Computed values

formula  symmetry  system  functional  remark  result
intermetallic Au₆InSn₃  Cmc2₁  neutral carbon interstitial defect, 40-atom cell, from the pure elements  GGA-PBEsol  -  formation energy E_f 3.6 eV
Ti4MoAl3  Cm  neutral Ti vacancy (next to 2 Al, 2 Mo and 8 Ti), 32-atom cell  HSE06  -  density of states N(E) averaged over approximately EF ± 0.4 eV 0.592 states/eV per atom
intermetallic MnCoGa(110) slab  I4mm  4.2 Å film  HSEsol  doubtful: it includes the strain energy of another functional's geometry  γ_surf 1.6 J/m^2
intermetallic Sc₃RuAg₂  -  (110)-oriented slab, about 9 Å thick (on the ordered crystal's own axes)  HSE12  -  density of states N(E) averaged over approximately EF ± 0.2 eV 0.547 states/eV per atom